First-principles data

| crystal | system | method | remark | ⁶⁷Zn quadrupole coupling constant (C_Q) [MHz] |
|---|---|---|---|---|
| reduced-density amorphous InGaZnO4 (ρ = 5.53 g cm⁻³) | Zn atom (bonded to 5 O at 1.99 to 2.32 Å), pristine structure from quench run 1 | LAK on r2SCAN geometries | such values missed their lab check; a learned potential made the glass | 28.9 |